Calculated properties

initially clean Si(100)-p(2×2) buckled-dimer surface with Cl at a coverage of 10.2 × 10¹⁴ cm⁻², one impact of a neutral 25 eV Ar atom, incident along the normal, aimed at a point 0.1 Å from the middle of the widest gap between the top atoms, on a line that passes 0.29 Å from Cl 1.1 Å below the top and 0.60 Å from Si 3.0 Å below the top, slab at 0 K
functional: r2SCAN molecular dynamics
remark: not checked against measurements; one trajectory, not a mean
number of the slab's bonds left broken (between the atoms that remain, after relaxing): 2
number of new bonds in the slab (between the atoms that remain, after relaxing): 2

clean (110)-oriented tungsten surface, one impact of a neutral 35 eV Ar atom, impact along the surface normal, target point offset 0.1 Å from the highest W, lateral distances 0.10 Å to top W and 1.48 Å to subsurface W (2.1 Å deep), substrate temperature 0 K
functional: PBEsol molecular dynamics
remark: not checked against measurements; one trajectory, not a mean
number of target bonds broken and not re-formed: 0.00

bare Pt(111), one impact of a neutral 6.8 eV Xe atom, incident at 30° from the normal, on a line that passes 2.00 Å from Pt at the top and 1.15 Å from Pt at the top, slab at 0 K
functional: r2SCAN molecular dynamics
remark: not checked against measurements; one trajectory, not a mean
number of target bonds broken and not re-formed: 0.00